Computed values

a ferroelectric Pca2_1 Hf0.5Zr0.5O2(001) film sandwiched between Cr(110) electrodes under short-circuit conditions (8 cation planes thick, ordered alloy, bcc Cr strained to fit the film, abrupt single-domain model, polarization counted from cubic fluorite, planes counted from the interface that the polarization points away from) was studied in r2SCAN+rVV10 (remark: not checked against measurements; the electrode is strained by up to 5.4%), where its out-of-plane polar displacement of cations relative to anions in cation layer 2 equals 0.28 Å, its out-of-plane polar displacement of cations relative to anions in cation layer 3 equals 0.30 Å, its out-of-plane polar displacement of cations relative to anions in cation layer 4 equals 0.30 Å, its out-of-plane polar displacement of cations relative to anions in cation layer 5 equals 0.31 Å, its out-of-plane polar displacement of cations relative to anions in cation layer 6 equals 0.31 Å and its out-of-plane polar displacement of cations relative to anions in cation layer 7 equals 0.32 Å.
Within r2SCAN+rVV10, a short-circuited CoSi2(001)/Hf0.5Zr0.5O2(001)/CoSi2(001) capacitor with a ferroelectric Pca2_1 film and Si-terminated electrodes (8 cation planes thick, ordered alloy, fluorite-type CoSi2 strained to fit the film, abrupt single-domain model, polarization counted from cubic fluorite, with 1/2 H added for each outermost cation at its top interface, polarized toward the top interface, planes counted from the interface that the polarization points away from) (remark: not checked against measurements; the electrode is strained by up to 5.1%) is found to have an out-of-plane polar displacement of cations relative to anions in cation layer 2 of 0.27 Å, an out-of-plane polar displacement of cations relative to anions in cation layer 3 of 0.27 Å, an out-of-plane polar displacement of cations relative to anions in cation layer 4 of 0.27 Å, an out-of-plane polar displacement of cations relative to anions in cation layer 5 of 0.27 Å, an out-of-plane polar displacement of cations relative to anions in cation layer 6 of 0.27 Å and an out-of-plane polar displacement of cations relative to anions in cation layer 7 of 0.26 Å.